{"formula": "Ir-Cu-Ag compound IrCu4Ag", "sg": "P3m1, trigonal", "case": "ε_[11-20] = +3%, uniaxial", "xc": "LDA", "remark": "doubtful: the average over energy may be far from the value at the Fermi level itself, and can even change the other way", "density of states N(E) averaged over approximately E_F ± 0.2 eV [states/eV per atom]": 0.508}
{"formula": "TaAs2", "sg": "C2/m", "case": "-3% uniaxial strain along [010]", "xc": "AM05", "theoretical E_gap [eV]": 0.00}
{"formula": "tantalum niobium cobalt silicide TaNbCo2Si4", "sg": "P-4m2, tetragonal", "case": "constrained to the TaNbCo2Al4 lattice", "xc": "r2SCAN", "average nearest-neighbour interatomic distance [angstrom]": 2.633, "mean Si-site bond distance (CN = 12) [angstrom]": 2.742}
{"formula": "calcium zinc oxide CaZn2O3", "sg": "I-4m2, tetragonal", "xc": "MACE-MPA-0 (machine-learned potential)", "G_Hill [GPa]": 25.84, "E_Hill [GPa]": 71.15, "single-crystal elastic constant C11 [GPa]": 164.9, "single-crystal elastic constant C12 [GPa]": 66.02, "single-crystal elastic constant C13 [GPa]": 86.74, "single-crystal elastic constant C33 [GPa]": 93.15}
{"formula": "iron scandium silicide FeSc2Si2", "sg": "Immm, orthorhombic", "xc": "SevenNet-0 (machine-learned potential)", "G_Hill [GPa]": 45.16, "E_Hill [GPa]": 119.6, "Poisson's ratio (Hill)": 0.324, "longitudinal sound speed in the polycrystalline material [km s⁻¹]": 6.499, "transverse sound velocity v_t of the polycrystalline aggregate [km s⁻¹]": 3.315, "Debye characteristic temperature from elastic data [K]": 436.0}
{"formula": "Cr-Ir compound CrIr2", "sg": "Cm, monoclinic", "xc": "MACE-MPA-0 (machine-learned potential)", "E_form [eV per atom]": -0.16}
{"formula": "vanadium cobalt antimonide V4Co5Sb5", "sg": "I-4, tetragonal", "case": "+2% isotropic strain within the (100) plane", "xc": "PET-OMat-S (machine-learned potential)", "average volume per atom [Å³/atom]": 17.5}
{"formula": "ZnTiGa2", "sg": "P4/mmm", "xc": "WC", "bulk modulus [GPa]": 119}